- K2PtH6 in #225: r2SCAN+rVV10 V/N 14.4 A^3/atom
- SrLaO2I in Cmcm: hybrid DFT (HSE06) formation energy from the elements -2.93 eV/atom
- Cu2Ge in P4/nmm: DFT (r2SCAN) total magnetic moment per atom 0.00 μ_B/atom
- RuGa2Sn in P42/mnm: r2SCAN, from the Fermi surface ⟨ωp⟩ 0.97 eV
- BeB2 in #42: DFT (r2SCAN) V/N 7.6 A^3/atom
- Li2IrPt in Imm2: phonons alone in PBEsol, at 300 K electronic mean free path ℓ at T = 300 K 13.0 nm
- CdNb2O6 in #147: hybrid DFT (HSE06) static dielectric constant κ 23.2
- LiLaSnSe4 in #40: r2SCAN+rVV10 V/N 26.8 A^3/atom